We ran TM on SnPt2SSe5 (space group P3m1) (+1% isotropic strain within the (0001) plane) and found that its density of states within about 0.2 eV of the Fermi energy is 0.114 states/eV per atom.
We ran DFT (PBEsol) on Ti2FeCo (space group P4/mmm) (on the lattice of Ti2FeIr) and found that its magnetization M is 0.2 μ_B/atom.
We ran PET-OMAD-S (machine-learned potential) on Zr6PdSn (space group P3) and found that its heat of formation is -0.4 eV/atom.
We ran vdW-DF-C09 on paramontroseite VO2 (space group Pnma) and found that its density of states within about 0.4 eV of the Fermi energy is 0.517 states/eV per atom, its spin polarisation of the electronic states near the Fermi level is 88.40 % and its max. atomic spin moment ms is 0.991 μB.